Calculated properties

According to r2SCAN+rVV10, acetone adsorbed on amorphous SiO2 with 4.1 Si-CH3 per nm² (coverage 0.69 per nm², reacted: C4H9O (with CH3 from the surface, on Si)) (remark: not checked against measurements; one small patch, and a learned potential made the glass; other products may be lower) has a reactive adsorption energy from the gas (negative if exothermic) of -1.66 eV. According to r2SCAN+rVV10, BCl₃ adsorbate on a bare α-Al₂O₃(0001) slab (coverage 0.73 per nm², reacted: split into BCl2 (on Al and O) and Cl (on Al), 1 B-Cl bond opened) (remark: not checked against measurements; other products may be lower) has a reactive adsorption energy from the gas (negative if exothermic) of -2.92 eV. According to rev-vdW-DF2//r2SCAN+rVV10, RuO₄ on the Si(100)-(2×1):Cl surface, one Cl on every dimer atom (coverage 0.85 per nm², reacted: split into Ru (on Si) and 4 × O (on Si), 4 Ru-O bonds opened) (remark: not checked against measurements; other products may be lower) has a reactive adsorption energy from the gas (negative if exothermic) of -5.99 eV. According to HSE06-D3//r2SCAN+rVV10, HBr on clean Si₀.₅Ge₀.₅(100), p(2×2) reconstruction with asymmetric (buckled) dimers (coverage 0.82 per nm², reacted: split into Br (on Si) and H (on Ge), 1 Br-H bond opened) (remark: the same calculation in r2SCAN+rVV10 missed its lab check; one random arrangement of the alloy; other products may be lower) has a reactive adsorption energy from the gas (negative if exothermic) of -2.52 eV.